DFT results

Lu2W3O12 in R-3c was studied in r2SCAN meta-GGA, where its mass density equals 5.08 g cm⁻³, its decomposition energy ΔE_d (compound minus competing phases) equals -5 meV atom⁻¹ and its atomization energy per atom equals 6.75 eV per atom.